formula, symmetry, system, method, remark, result
RhAl, Pm-3m, "free-standing 3.13 nm thick (100) film, 21 atomic layers, both faces Al-terminated, 300 K, current along [011]", r²SCAN, "not checked against measurements; magnetic here, unlike the bulk, perhaps spuriously", ballistic electrical conductance per unit width with a rigid -0.2 eV shift of the Fermi level 16.1 G₀/nm; ballistic electrical conductance per unit width with a rigid -0.1 eV shift of the Fermi level 17.5 G₀/nm; ballistic electrical conductance per unit width with a rigid +0.1 eV shift of the Fermi level 20.1 G₀/nm; ballistic electrical conductance per unit width with a rigid +0.2 eV shift of the Fermi level 22.2 G₀/nm
NiSi (nickel monosilicide), "Pnma, #62", "self-supporting film (orientation (010), thickness 1.17 nm), 7 atomic layers, with 3.5 N atoms/nm² adsorbed in an ordered layer on the top face, 300 K, current along [100]", RPBE on rescaled r2SCAN geometries, not checked against measurements, ballistic electrical conductance per unit width with a rigid -0.2 eV shift of the Fermi level 6.85 G₀/nm; ballistic electrical conductance per unit width with a rigid -0.1 eV shift of the Fermi level 6.73 G₀/nm; ballistic electrical conductance per unit width with a rigid +0.1 eV shift of the Fermi level 7.20 G₀/nm; ballistic electrical conductance per unit width with a rigid +0.2 eV shift of the Fermi level 7.78 G₀/nm
Nb (niobium), "Im-3m, #229", "self-supporting film (orientation (100), thickness 0.66 nm), 4 atomic layers, 300 K, current along [001]", PBEsol on rescaled r2SCAN geometries, not checked against measurements; functionals differ widely on its moments, ballistic electrical conductance per unit width with a rigid -0.2 eV shift of the Fermi level 9.56 G₀/nm; ballistic electrical conductance per unit width with a rigid -0.1 eV shift of the Fermi level 10.7 G₀/nm; ballistic electrical conductance per unit width with a rigid +0.1 eV shift of the Fermi level 11.1 G₀/nm; ballistic electrical conductance per unit width with a rigid +0.2 eV shift of the Fermi level 11.2 G₀/nm
Cu (copper), "Fm-3m, #225", "self-supporting film (orientation (111), thickness 0.62 nm), 3 atomic layers, with 9 H atoms/nm² adsorbed in an ordered layer on the top face, 300 K, current along [10-1]", RPBE on rescaled r2SCAN geometries, not checked against measurements, "ballistic conductance divided by width (Gb/W) 5.14 G₀/nm; ballistic conductance normalised to cross-sectional area 0.626 ×10¹⁵ S/m²; area-normalized ballistic conductance relative to bulk 0.560; bulk-normalized conductivity (CRTA, same τ as bulk) 0.407; ballistic conductance normalised by that of the bare film for the same transport direction 0.516"
Os (osmium), "P6_3/mmc, #194", "self-supporting film (orientation (10-10), thickness 1.9 nm), 16 atomic layers, both faces Os-terminated and cut 0.79 Å above the next layer, 300 K, current along [1-210]", PBEsol on rescaled r2SCAN geometries, not checked against measurements; functionals differ widely on its moments, ballistic electrical conductance per unit width with a rigid -0.2 eV shift of the Fermi level 28.3 G₀/nm; ballistic electrical conductance per unit width with a rigid -0.1 eV shift of the Fermi level 29.1 G₀/nm; ballistic electrical conductance per unit width with a rigid +0.1 eV shift of the Fermi level 29.1 G₀/nm; ballistic electrical conductance per unit width with a rigid +0.2 eV shift of the Fermi level 29.7 G₀/nm
Rh, Fm-3m, "free-standing 2.29 nm thick (110) film, 17 atomic layers, 300 K, current along [1-10]", PBEsol + non-self-consistent spin-orbit coupling on rescaled r2SCAN geometries, not checked against measurements; functionals differ widely on its moments, "ballistic conductance divided by width (Gb/W) 48.2 G₀/nm; ballistic conductance normalised to cross-sectional area 1.64 ×10¹⁵ S/m²; area-normalized ballistic conductance relative to bulk 0.720; bulk-normalized conductivity (CRTA, same τ as bulk) 0.547"
CuAl2, I4/mcm, "free-standing 0.57 nm thick (110) film, 5 atomic layers, both faces Al-terminated and cut 1.35 Å above the next Al layer, 300 K, current along [001]", r²SCAN, not checked against measurements, "ballistic conductance divided by width (Gb/W) 6.50 G₀/nm; ballistic conductance normalised to cross-sectional area 0.891 ×10¹⁵ S/m²; area-normalized ballistic conductance relative to bulk 0.799; bulk-normalized conductivity (CRTA, same τ as bulk) 0.475"
TiSi2 (titanium disilicide), "Cmcm, #63", "self-supporting film (orientation (001), thickness 0.53 nm), 3 atomic layers, 300 K, current along [100]", PBEsol on rescaled r2SCAN geometries, not checked against measurements, "ballistic conductance divided by width (Gb/W) 5.88 G₀/nm; ballistic conductance normalised to cross-sectional area 0.856 ×10¹⁵ S/m²; area-normalized ballistic conductance relative to bulk 2.26; bulk-normalized conductivity (CRTA, same τ as bulk) 2.56"
NiSi2 (nickel disilicide), "Fm-3m, #225", "self-supporting film (orientation (110), thickness 1.71 nm), 9 atomic layers, 300 K, current along [1-10]", r²SCAN, not checked against measurements, "ballistic conductance divided by width (Gb/W) 9.23 G₀/nm; ballistic conductance normalised to cross-sectional area 0.417 ×10¹⁵ S/m²; area-normalized ballistic conductance relative to bulk 0.757; bulk-normalized conductivity (CRTA, same τ as bulk) 0.584"
RuAl (ruthenium aluminide), "Pm-3m, #221", "self-supporting film (orientation (100), thickness 1.04 nm), 7 atomic layers, both faces Al-terminated, 300 K, current along [011]", PBEsol on rescaled r2SCAN geometries, not checked against measurements, "ballistic conductance divided by width (Gb/W) 10.5 G₀/nm; ballistic conductance normalised to cross-sectional area 0.781 ×10¹⁵ S/m²; area-normalized ballistic conductance relative to bulk 0.570; bulk-normalized conductivity (CRTA, same τ as bulk) 0.584"
CoAl (cobalt aluminide), "Pm-3m, #221", "self-supporting film (orientation (111), thickness 0.41 nm), 5 atomic layers, both faces Al-terminated, 300 K, current along [1-21]", RPBE on rescaled PBEsol geometries, not checked against measurements, ballistic electrical conductance per unit width with a rigid -0.2 eV shift of the Fermi level 5.05 G₀/nm; ballistic electrical conductance per unit width with a rigid -0.1 eV shift of the Fermi level 5.42 G₀/nm; ballistic electrical conductance per unit width with a rigid +0.1 eV shift of the Fermi level 3.20 G₀/nm; ballistic electrical conductance per unit width with a rigid +0.2 eV shift of the Fermi level 3.66 G₀/nm
Ru2Si, "Pnma, #62", "self-supporting film (orientation (001), thickness 0.99 nm), 16 atomic layers, both faces Si-terminated and cut 0.24 Å above the next Ru layer, 300 K, current along [100]", RPBE on rescaled r2SCAN geometries, not checked against measurements, ballistic electrical conductance per unit width with a rigid -0.2 eV shift of the Fermi level 4.92 G₀/nm; ballistic electrical conductance per unit width with a rigid -0.1 eV shift of the Fermi level 5.20 G₀/nm; ballistic electrical conductance per unit width with a rigid +0.1 eV shift of the Fermi level 5.22 G₀/nm; ballistic electrical conductance per unit width with a rigid +0.2 eV shift of the Fermi level 5.32 G₀/nm
W (tungsten), "Im-3m, #229", "self-supporting film (orientation (110), thickness 2.24 nm), 10 atomic layers, 300 K, current along [001]", r²SCAN, not checked against measurements, ballistic electrical conductance per unit width with a rigid -0.2 eV shift of the Fermi level 27.6 G₀/nm; ballistic electrical conductance per unit width with a rigid -0.1 eV shift of the Fermi level 27.8 G₀/nm; ballistic electrical conductance per unit width with a rigid +0.1 eV shift of the Fermi level 30.8 G₀/nm; ballistic electrical conductance per unit width with a rigid +0.2 eV shift of the Fermi level 32.5 G₀/nm
NiAl (nickel monoaluminide), "Pm-3m, #221", "self-supporting film (orientation (100), thickness 3 nm), 21 atomic layers, both faces Al-terminated, 300 K, current along [010]", PBEsol on rescaled r2SCAN geometries, not checked against measurements, ballistic electrical conductance per unit width with a rigid -0.2 eV shift of the Fermi level 38.7 G₀/nm; ballistic electrical conductance per unit width with a rigid -0.1 eV shift of the Fermi level 38.5 G₀/nm; ballistic electrical conductance per unit width with a rigid +0.1 eV shift of the Fermi level 38.8 G₀/nm; ballistic electrical conductance per unit width with a rigid +0.2 eV shift of the Fermi level 38.4 G₀/nm
MoP (molybdenum phosphide), "P-6m2, #187", "self-supporting film (orientation (11-20), thickness 1.13 nm), 7 atomic layers, 300 K, current along [0001]", PBEsol + non-self-consistent spin-orbit coupling on rescaled r2SCAN geometries, not checked against measurements; functionals differ widely on its moments, ballistic electrical conductance per unit width with a rigid -0.2 eV shift of the Fermi level 9.30 G₀/nm; ballistic electrical conductance per unit width with a rigid -0.1 eV shift of the Fermi level 7.67 G₀/nm; ballistic electrical conductance per unit width with a rigid +0.1 eV shift of the Fermi level 8.50 G₀/nm; ballistic electrical conductance per unit width with a rigid +0.2 eV shift of the Fermi level 8.94 G₀/nm
Ir (iridium), "Fm-3m, #225", "self-supporting film (orientation (111), thickness 0.67 nm), 3 atomic layers, with 7.8 H atoms/nm² adsorbed in an ordered layer on the top face, 300 K, current along [10-1]", r²SCAN, not checked against measurements, ballistic electrical conductance per unit width with a rigid -0.2 eV shift of the Fermi level 14.0 G₀/nm; ballistic electrical conductance per unit width with a rigid -0.1 eV shift of the Fermi level 13.4 G₀/nm; ballistic electrical conductance per unit width with a rigid +0.1 eV shift of the Fermi level 12.9 G₀/nm; ballistic electrical conductance per unit width with a rigid +0.2 eV shift of the Fermi level 13.7 G₀/nm